Calculated properties

rev-vdW-DF2 run on H2 adsorbed on the Rh(111) surface precovered with 11.9 × 10^14 O atoms/cm², in-plane cell area 1.01 nm² finished: d(H_ads–Rh_surf), shortest = 1.78 Å, intramolecular H–H bond length of the adsorbed species = 0.84 Å